{"formula": "monoclinic ZrO2", "sg": "P21/c", "case": "N on O's site, charge 0, spin 1/2, on the O site with 3 Zr at a mean 2.09 Å, about C1 symmetry, nucleus: Zr with 6 O at 2.04 to 2.27 Å and 1 N at 2.20 Å, 2.2 Å from the atom with the most spin", "xc": "hybrid DFT (HSE06)", "remark": "this charge is never the stable one; the isotropic part is numerically unsure by about 3 MHz; the isotropic part lacks core polarization", "⁹¹Zr isotropic hyperfine coupling constant [MHz]": 9.71}
{"formula": "HfZrO4", "sg": "Pc", "case": "(H_i + O_i) complex, polar orthorhombic phase, Hf and Zr in alternate (001) planes, charge 0, spin 1/2, about C1 symmetry, nucleus: Zr with 7 O at 2.10 to 2.24 Å, 3.6 Å from the atom with the most spin", "xc": "DD-PBE0 on HSE06 geometries", "remark": "this charge is never the stable one; the isotropic part is numerically unsure by about 3 MHz; the isotropic part lacks core polarization", "⁹¹Zr isotropic hyperfine coupling constant [MHz]": 7.02}